Calculated properties

Compound & Space group & System & Method & Result \\
\hline
Ba$_4$Zn$_2$AgAl & Pmm2 & - & GAM & density of states within about 0.4 eV of the Fermi energy 0.939 states/eV per atom \\
Hf$_2$ZrCo & Cmc2$_1$ & - & r²SCAN+rVV10 & density of states within about 0.4 eV of the Fermi energy 1.107 states/eV per atom; mixing energy relative to Zr$_3$Co and Hf$_3$Co in the Cmcm structure 5.111 meV atom⁻¹ \\
SrMgCu$_2$Ga$_2$ & C2/m & point defect In$_{Mg}$, 1 in 4 & HSEsol & density of states within about 0.4 eV of the Fermi energy 0.324 states/eV per atom \\
Pd13Ag3 & Amm2 & Cu substituting for Pd (site 5 of 7), 1 in 26 & HSEsol & density of states within about 0.4 eV of the Fermi energy 0.940 states/eV per atom \\
ordered In$_{0.2}$Ga$_{0.8}$P$_{0.4}$Sb$_{0.6}$ & R3m & - & GGA-PBEsol & density of states within about 0.4 eV of the Fermi energy 0.048 states/eV per atom \\
Ti2FeCoSb2 & I-42d & neutral C interstitial, 24-atom cell & GGA-PBEsol & density of states within about 0.4 eV of the Fermi energy 0.395 states/eV per atom; total magnetic moment per cell 0.000 Bohr magnetons; highest spin magnetic moment among all atomic sites 0.000 Bohr magnetons \\
CoNiSi & Pnma & - & vdW-DF3-opt1 & density of states within about 0.4 eV of the Fermi energy 0.777 states/eV per atom \\
Cu$_4$Al & P2$_1$3 & point defect Cd$_{Al}$, 1 in 8 & HSE03 & density of states within about 0.4 eV of the Fermi energy 0.247 states/eV per atom \\
SrPdIn$_4$ & P2$_1$/m & point defect Ni$_{Pd}$, 1 in 4 & r²SCAN & density of states within about 0.4 eV of the Fermi energy 0.376 states/eV per atom \\
Ta2V3Mo & R-3m & - & r²SCAN & density of states within about 0.4 eV of the Fermi energy 0.677 states/eV per atom \\
In$_3$AlN$_3$As & Pm & point defect Te$_{As}$, 1 in 4 & HSE & density of states within about 0.4 eV of the Fermi energy 0.088 states/eV per atom \\
CoPt$_2$Ni$_4$ & P$\bar{1}$ & - & r²SCAN & density of states within about 0.4 eV of the Fermi energy 1.041 states/eV per atom; spin polarization near the Fermi level -69.91 %; highest spin magnetic moment among all atomic sites 2.062 Bohr magnetons \\